DFT-HSE06 gives a gallium-for-zinc substitution in Ba₃Zn₂P₄ (space group C2/m) (1 in 8) (remark: doubtful: it includes the strain energy of another functional's geometry) a substitution energy of 0.4 eV. DFT-HSE06 predicts that Cd substituting for Ag in Ag2HgGeSe3Te (space group Cm) (1 in 8) (remark: doubtful: it includes the strain energy of another functional's geometry) has a substitution energy of -0.4 eV. DFT-HSE06 gives a gold-for-platinum substitution (next to 8 Al, 1 Cu, 4 Ni and 1 Pt) in Pt₂Ni₃CuAl₆ (space group Cm) (1 in 6) (remark: doubtful: it includes the strain energy of another functional's geometry) a substitution energy of 1.9 eV. DFT-r2SCAN gives Zr substituting for Yb in YbPdTl (space group P31m) (1 in 9) a substitution energy of 0.9 eV. MACE-MPA-0 (machine-learned potential) predicts that N substituting for O in NaPt3O4 (space group Pm-3n) (1 in 16) has a substitution energy of 2.1 eV. rMS-RPBEl predicts that a beryllium-for-platinum substitution in MnP-type PtSi (1 in 16) (remark: doubtful) has a substitution energy of 2.1 eV. DFT-PBEsol predicts that In substituting for Si in HfPdSi (space group Pnma) (1 in 8) has a substitution energy of 2.3 eV. DFT-HSE06 predicts that an iron-for-iridium substitution in SrCa₂LaIr (space group P2/m) (1 in 6) (remark: doubtful: it includes the strain energy of another functional's geometry) has a substitution energy of 2.3 eV. DFT-PBEsol predicts that an aluminum-for-silicon substitution in TiNb₂Si₂ (space group P4/mbm) (1 in 12) has a substitution energy of 1.1 eV. PET-OMat-S (machine-learned potential) gives Sn substituting for Fe in L12 Fe3Pt (space group Pm-3m) (1 in 24) a substitution energy of 0.0 eV. SevenNet-l3i5 (machine-learned potential) predicts that an iodine-for-sulfur substitution in GaS (space group R3̄m) (1 in 14) (remark: doubtful: it includes the strain energy of another functional's geometry) has a substitution energy of 0.7 eV. DFT-PBEsol predicts that Sn substituting for Mg in MgMnP (space group P4/nmm) (1 in 8) has a substitution energy of 1.4 eV. DFT-PBEsol predicts that a nickel-for-iridium substitution in Ir₃Sn₇ (space group Im3̄m) (1 in 12) has a substitution energy of 0.9 eV. r²SCAN+SOC gives a silver-for-copper substitution in MgPd₉Cu₂ (space group P4/mmm) (1 in 8) (remark: doubtful: it includes the strain energy of another functional's geometry) a substitution energy of 0.2 eV. DFT-PBEsol predicts that a gallium-for-indium substitution in CuInBrI₃ (space group P1) (1 in 5) has a substitution energy of 0.0 eV. MACE-MPA-0 (machine-learned potential) gives Re substituting for Mg in akimotoite (MgSiO3) (space group R-3) (1 in 14) a substitution energy of 7.7 eV. r²SCAN+rVV10 gives a bismuth-for-copper substitution in CuCr₂Te₄ (space group I4₁/amd) (1 in 4) (remark: doubtful: it includes the strain energy of another functional's geometry) a substitution energy of 1.2 eV. r²SCAN+rVV10 predicts that a tantalum-for-chromium substitution in Cr₃Ir (space group Pm3̄n) (1 in 24) has a substitution energy of -0.5 eV. DFT (LDA) predicts that In substituting for Sn in CaCuSn (space group Pnma) (1 in 8) (remark: doubtful: it includes the strain energy of another functional's geometry) has a substitution energy of 0.5 eV. DFT-PBEsol predicts that a gallium-for-mercury substitution in beta-HgB₄O₇ (1 in 4) has a substitution energy of -1.3 eV. r²SCAN+D3(BJ) gives a gold-for-magnesium substitution in Mg₂CdZn₂O₅ (space group I4̄m2) (1 in 10) (remark: doubtful: it includes the strain energy of another functional's geometry) a substitution energy of 7.1 eV. r²SCAN+rVV10 gives an aluminum-for-tin substitution (next to 3 Ge and 1 Si) in Sn₂Ge₇Si₇ (space group Pm) (1 in 4) (remark: doubtful: it includes the strain energy of another functional's geometry) a substitution energy of -0.2 eV. MACE-MPA-0 (machine-learned potential) gives a bismuth-for-mercury substitution (site 1 of 2) in AgHg₂BSe₄ (space group I4̄) (1 in 8) a substitution energy of 0.3 eV. r²SCAN+rVV10 predicts that a magnesium-for-titanium substitution in CaTi₂O₄ (space group Cmcm) (1 in 12) has a substitution energy of -0.3 eV.